Simulation summary

amorphous Al2O3 with 7.2 OH per nm², reaction O-H* + Ti(NMe2)4 → O-Ti(NMe2)3* + HNMe2 (Ti(NMe2)4 = tetrakis(dimethylamido)titanium), 1.11 nm² cell, gas at 10 Pa
functional: transition-state theory on r²SCAN+rVV10
remark: this method missed its lab check on sticking probabilities; one patch of a glass that a learned potential made; other bonds change too; the slab has a lower form
log10 of the site-normalized net reaction rate in s⁻¹ at 150 °C, with competing channels neglected: 4.2
log10 of the site-normalized net reaction rate in s⁻¹ at 250 °C, with competing channels neglected: 4.1
log10 of the site-normalized net reaction rate in s⁻¹ at 350 °C, with competing channels neglected: 3.0
log10 of the site-normalized net reaction rate in s⁻¹ at 450 °C, with competing channels neglected: 1.7

α-cristobalite SiO2(101) with 4.9 Si-H per nm², reaction Ru(tmm)(CO)3 → Ru(tmm)(CO)2* + CO (Ru(tmm)(CO)3 = tricarbonyl(trimethylenemethane)ruthenium), 1.63 nm² cell, gas at 10 Pa
functional: transition-state theory on HSE06-D3(BJ)//r²SCAN+rVV10
remark: r2SCAN+rVV10 missed its lab check on sticking probabilities; a higher saddle may lie on the way
log10 of the site-normalized net reaction rate in s⁻¹ at 150 °C, with competing channels neglected: -16.4
log10 of the site-normalized net reaction rate in s⁻¹ at 250 °C, with competing channels neglected: -13.1
log10 of the site-normalized net reaction rate in s⁻¹ at 350 °C, with competing channels neglected: -10.9
log10 of the site-normalized net reaction rate in s⁻¹ at 450 °C, with competing channels neglected: -9.2

bare W(110), reaction HfCp(NMe2)3 → C11H22HfN3* + H* (by C-H scission; HfCp(NMe2)3 = (cyclopentadienyl)tris(dimethylamido)hafnium) at a full inhibitor layer of benzenethiol (bound by PhSH → C6H5* + S* + ½ H2; 2.0 per nm²), 1.48 nm² cell, gas at 10 Pa
functional: transition-state theory on rev-vdW-DF2//r²SCAN+rVV10
remark: not checked against measurements; a product has no bond to the surface, and might desorb; assumes that the H is carried off; with estimated vibrations
log10 of the site-normalized net reaction rate in s⁻¹ at 150 °C, with competing channels neglected: -3.6
log10 of the site-normalized net reaction rate in s⁻¹ at 250 °C, with competing channels neglected: -4.3
log10 of the site-normalized net reaction rate in s⁻¹ at 350 °C, with competing channels neglected: -4.7

amorphous Si₃N₄ film surface with NH₂ and NH site densities of 4.3 and 4.3 nm⁻², respectively, reaction N-H* + Ru(PhEt)(Et-chd) → N-Ru(Et-chd)(PhEt·H)* (Ru(PhEt)(Et-chd) = (1-ethyl-1,4-cyclohexadiene)(ethylbenzene)ruthenium), in-plane cell area 1.16 nm², pressure of the gas 10 Pa
functional: transition-state theory on r²SCAN+rVV10
remark: this method missed its lab check on sticking probabilities; a lower path may exist; crowded by its periodic images; its edge-sharing tetrahedra may be unusually reactive; one patch of a glass that a learned potential made; the adsorbed and transition states count from slightly different forms of the surface; the product can fall back, so it assumes a further step that takes 1 s; the reference surface relaxed to a lower form; the slab has a lower form; with estimated vibrations
log10 of the site-normalized net reaction rate in s⁻¹ at 150 °C, with competing channels neglected: -17.8
log10 of the site-normalized net reaction rate in s⁻¹ at 250 °C, with competing channels neglected: -17.4
log10 of the site-normalized net reaction rate in s⁻¹ at 350 °C, with competing channels neglected: -17.1
log10 of the site-normalized net reaction rate in s⁻¹ at 450 °C, with competing channels neglected: -16.9

Mo(110) (clean surface), reaction [C5H7O2]* + Mo(cht)(CO)3 → [C5H7O2]Mo(cht)(CO)2* + CO (Mo(cht)(CO)3 = tricarbonyl(cycloheptatriene)molybdenum) at a full inhibitor layer of acetylacetone (enol) (bound by Hacac → C5H7O2* + ½ H2; 3.3 per nm²), in-plane cell area 1.54 nm², pressure of the gas 10 Pa
functional: transition-state theory on rev-vdW-DF2//r²SCAN+rVV10
remark: not checked against measurements; an unconfirmed saddle; with estimated vibrations
log10 of the site-normalized net reaction rate in s⁻¹ at 150 °C, with competing channels neglected: -23.5
log10 of the site-normalized net reaction rate in s⁻¹ at 250 °C, with competing channels neglected: -19.8
log10 of the site-normalized net reaction rate in s⁻¹ at 350 °C, with competing channels neglected: -17.3

OH- and H-passivated Si(100)-(2×1) with one of each on every dimer and the OH groups lined up on a single side of the row, reaction O-H* + HfCl4 → O-HfCl3* + HCl, in-plane cell area 1.18 nm², pressure of the gas 10 Pa
functional: transition-state theory on HSE06-D3(BJ)//r²SCAN+rVV10
remark: r2SCAN+rVV10 missed its lab check on sticking probabilities
log10 of the site-normalized net reaction rate in s⁻¹ at 150 °C, with competing channels neglected: 4.1
log10 of the site-normalized net reaction rate in s⁻¹ at 250 °C, with competing channels neglected: 4.1
log10 of the site-normalized net reaction rate in s⁻¹ at 350 °C, with competing channels neglected: 3.8
log10 of the site-normalized net reaction rate in s⁻¹ at 450 °C, with competing channels neglected: 3.3

amorphous TiO₂ with 4.1 OH/nm², reaction O-[C4H12NSi]* + MoO2Cl2 → O-MoOCl2(O[C4H12NSi])* at a full inhibitor layer of bis(dimethylamino)dimethylsilane (bound by SiMe2(NMe2)2 + H* → SiC4H12N* + C2H7N; 2.0 per nm²), in-plane cell area 1.46 nm², pressure of the gas 10 Pa
functional: transition-state theory on r²SCAN+rVV10
remark: not checked against measurements; one patch of a glass that a learned potential made; the product can fall back, so it assumes a further step that takes 1 s; with estimated vibrations
log10 of the site-normalized net reaction rate in s⁻¹ at 250 °C, with competing channels neglected: -4.2
log10 of the site-normalized net reaction rate in s⁻¹ at 400 °C, with competing channels neglected: -6.5
log10 of the site-normalized net reaction rate in s⁻¹ at 550 °C, with competing channels neglected: -7.9

clean TiC (100) facet, reaction HfCl4 → HfCl3* + Cl* at a full inhibitor layer of butanethiol (bound by BuSH → C4H9S* + H*; 2.5 per nm²), less one molecule per cell,, in-plane cell area 1.21 nm², pressure of the gas 10 Pa
functional: transition-state theory on optB88-vdW//r²SCAN+rVV10
remark: not checked against measurements; the product can fall back, so it assumes a further step that takes 1 s; with estimated vibrations
log10 of the site-normalized net reaction rate in s⁻¹ at 150 °C, with competing channels neglected: -12.5
log10 of the site-normalized net reaction rate in s⁻¹ at 250 °C, with competing channels neglected: -9.9
log10 of the site-normalized net reaction rate in s⁻¹ at 350 °C, with competing channels neglected: -8.2

hydroxylated m-ZrO₂(1̄11) with 4.5 × 10¹⁴ bridging OH/cm², reaction [C4H9S]* + Hf(NMe2)4 → NMe2* + [C4H9S]Hf(NMe2)3 (Hf(NMe2)4 = tetrakis(dimethylamido)hafnium) at a full inhibitor layer of butanethiol (bound by BuSH + OH* → C4H9S* + H2O; 3.0 per nm²), less one molecule per cell,, in-plane cell area 1.33 nm², pressure of the gas 10 Pa
functional: transition-state theory on optB88-vdW//r²SCAN+rVV10
remark: not checked against measurements; no saddle was found; the adsorbed product is only the whole precursor, with a bridging ligand; the products lie above the transition state; with estimated vibrations
log10 of the site-normalized net reaction rate in s⁻¹ at 150 °C, with competing channels neglected: -6.3
log10 of the site-normalized net reaction rate in s⁻¹ at 250 °C, with competing channels neglected: -4.5
log10 of the site-normalized net reaction rate in s⁻¹ at 350 °C, with competing channels neglected: -3.2

amorphous HfO₂ with 6.7 OH/nm², reaction O-H* + MoCl5 → O-MoCl4* + HCl at a full inhibitor layer of aniline (bound by aniline + OH* → C6H6N* + H2O; 4.2 per nm²), less one molecule per cell,, in-plane cell area 1.19 nm², pressure of the gas 10 Pa
functional: transition-state theory on optB88-vdW//r²SCAN+rVV10
remark: not checked against measurements; its electronic state is in doubt; one patch of a glass that a learned potential made; other bonds change too; with estimated vibrations
log10 of the site-normalized net reaction rate in s⁻¹ at 250 °C, with competing channels neglected: 4.1
log10 of the site-normalized net reaction rate in s⁻¹ at 400 °C, with competing channels neglected: 3.7
log10 of the site-normalized net reaction rate in s⁻¹ at 550 °C, with competing channels neglected: 2.8

Ru(101̄0) (clean surface), reaction MoO2Cl2 → MoO2Cl* + Cl*, in-plane cell area 0.92 nm², pressure of the gas 10 Pa
functional: transition-state theory on optB88-vdW//r²SCAN+rVV10
remark: r2SCAN+rVV10 missed its lab check on sticking probabilities; its electronic state is in doubt; no saddle was found; r2SCAN+rVV10's magnetism here may be an artefact; the path is probably at a poor site; the product can fall back, so it assumes a further step that takes 1 s
log10 of the site-normalized net reaction rate in s⁻¹ at 150 °C, with competing channels neglected: -4.2
log10 of the site-normalized net reaction rate in s⁻¹ at 250 °C, with competing channels neglected: -3.3
log10 of the site-normalized net reaction rate in s⁻¹ at 350 °C, with competing channels neglected: -2.7
log10 of the site-normalized net reaction rate in s⁻¹ at 450 °C, with competing channels neglected: -2.3

amorphous InGaZnO₄ with 6.9 OH/nm², reaction O-H* + Ru(EtCp)2 → O-Ru(EtCp)* + EtCpH (Ru(EtCp)2 = bis(ethylcyclopentadienyl)ruthenium) at a full inhibitor layer of (dimethylamino)trimethylsilane (bound by SiMe3(NMe2) + H* → SiC3H9* + C2H7N; 3.4 per nm²), less one molecule per cell,, in-plane cell area 1.16 nm², pressure of the gas 10 Pa
functional: transition-state theory on r²SCAN+rVV10
remark: not checked against measurements; one patch of a glass that a learned potential made; the slab has a lower form; with estimated vibrations
log10 of the site-normalized net reaction rate in s⁻¹ at 150 °C, with competing channels neglected: -41.9
log10 of the site-normalized net reaction rate in s⁻¹ at 250 °C, with competing channels neglected: -34.2
log10 of the site-normalized net reaction rate in s⁻¹ at 350 °C, with competing channels neglected: -29.0

clean TiN (100) facet, reaction [C6H6N]* + Mo(PhEt)2 → [C6H6N]Mo(PhEt)* + PhEt (Mo(PhEt)2 = bis(ethylbenzene)molybdenum) at a full inhibitor layer of aniline (bound by aniline → C6H6N* + ½ H2; 4.5 per nm²), less one molecule per cell,, in-plane cell area 1.78 nm², pressure of the gas 10 Pa
functional: transition-state theory on optB88-vdW//r²SCAN+rVV10
remark: not checked against measurements; a structure isn't fully relaxed; no saddle was found; the products lie above the transition state; with estimated vibrations
log10 of the site-normalized net reaction rate in s⁻¹ at 150 °C, with competing channels neglected: -11.3
log10 of the site-normalized net reaction rate in s⁻¹ at 250 °C, with competing channels neglected: -8.9
log10 of the site-normalized net reaction rate in s⁻¹ at 350 °C, with competing channels neglected: -7.2

Cu₂O(100) with 5.6 bridging OH/nm² (model of native copper oxide), reaction O-H* + HfCl4 → O-HfCl3* + HCl at a full inhibitor layer of aniline (bound by aniline + OH* → C6H6N* + H2O; 4.2 per nm²), less one molecule per cell,, in-plane cell area 1.43 nm², pressure of the gas 10 Pa
functional: transition-state theory on HSE06-D3(BJ)//r²SCAN+rVV10
remark: not checked against measurements; with estimated vibrations
log10 of the site-normalized net reaction rate in s⁻¹ at 150 °C, with competing channels neglected: 3.3
log10 of the site-normalized net reaction rate in s⁻¹ at 250 °C, with competing channels neglected: 4.1
log10 of the site-normalized net reaction rate in s⁻¹ at 350 °C, with competing channels neglected: 4.0

OH-terminated a-WO₃ (4.1 OH/nm²) as a model for tungsten native oxide, reaction MoO2Cl2 → MoO2Cl* + Cl*, in-plane cell area 1.46 nm², pressure of the gas 10 Pa
functional: transition-state theory on r²SCAN+rVV10
remark: this method missed its lab check on sticking probabilities; one patch of a glass that a learned potential made; the product can fall back, so it assumes a further step that takes 1 s; the saddle may be that of another motion; with estimated vibrations
log10 of the site-normalized net reaction rate in s⁻¹ at 150 °C, with competing channels neglected: -6.9
log10 of the site-normalized net reaction rate in s⁻¹ at 250 °C, with competing channels neglected: -8.2
log10 of the site-normalized net reaction rate in s⁻¹ at 350 °C, with competing channels neglected: -9.1
log10 of the site-normalized net reaction rate in s⁻¹ at 450 °C, with competing channels neglected: -9.8

Co(0001) (clean surface), reaction Ru(EtCp)2 → Ru(EtCp)* + EtCp* (Ru(EtCp)2 = bis(ethylcyclopentadienyl)ruthenium) at a full inhibitor layer of butanal (bound by butanal → C4H7O* + ½ H2; 6.1 per nm²), less one molecule per cell,, in-plane cell area 1.47 nm², pressure of the gas 10 Pa
functional: transition-state theory on optB88-vdW//r²SCAN+rVV10
remark: not checked against measurements; from a constrained structure, not a true saddle; the final products' energy is unknown; the inhibitors move aside, over an unknown barrier; the reference layer relaxed to a lower form; with estimated vibrations
log10 of the site-normalized net reaction rate in s⁻¹ at 150 °C, with competing channels neglected: -79.7
log10 of the site-normalized net reaction rate in s⁻¹ at 250 °C, with competing channels neglected: -64.7
log10 of the site-normalized net reaction rate in s⁻¹ at 350 °C, with competing channels neglected: -54.5